First-principles data

We ran rev-vdW-DF2 on 4-layer WSe2 with AbA BcB AbA BcB stacking (notation starts at the bottom, capitals mark anions, charge added by symmetric dual gating, carriers thermalized at 300 K, structure kept fixed) (remark: not checked against measurements) and found that its fractional carrier population of layer 3 from the bottom at a p-type doping of 1×10¹³ cm⁻² is 0.35, its fractional carrier population of layer 4 from the bottom at a p-type doping of 1×10¹³ cm⁻² is 0.12, its fractional carrier population of layer 1 from the bottom at a p-type doping of 0.3×10¹³ cm⁻² is 0.11, its fractional carrier population of layer 2 from the bottom at a p-type doping of 0.3×10¹³ cm⁻² is 0.43, its fractional carrier population of layer 3 from the bottom at a p-type doping of 0.3×10¹³ cm⁻² is 0.36 and its fractional carrier population of layer 4 from the bottom at a p-type doping of 0.3×10¹³ cm⁻² is 0.10.